Computed values

Formula  System  Functional  Remark  Pt 4f7/2 binding energy (referenced to the Fermi level, calibrated to one measured line) [eV]  Pt 4f7/2 binding energy shift relative to the substrate peak [eV]
pristine platinum (111) substrate  surface Pt atom (bonded to H and 9 Pt; 0.1 Å above the adsorbate-free surface's top heavy atom; one of 3 alike) beside the adsorbed product of the step OMe* → H2C=O* + H* (earlier: OMe is adsorbed alone), at a coverage of 0.94/nm²  PBEsol ΔSCF on r2SCAN+rVV10 geometries  the program warned about the relaxation's electronic state; the product may have lower forms  70.87  -0.19